First-principles data

Calculations on TaMo3Se6Te2 in No. 187 with HSE06+D3(BJ) yield a calculated bandgap energy of 0.00 eV.
Calculations on NiAgCu6 in No. 25 ((010) biaxial strain, ε = +2%) with DFT-r2SCAN yield a longest Ni bond length in the first coordination shell of 2.666 Å and an out-of-plane strain normal to (010) of -1.468 %.
With TM, we obtain for CrZnO2 in R-3m a magnetization M of 0.64 μB per atom.
Calculations on Sr3PbS4 in No. 123 with DFT (LDA) yield a directional harmonic mean hole mass ⟨1/m_h*⟩⁻¹ of 0.199 mₑ.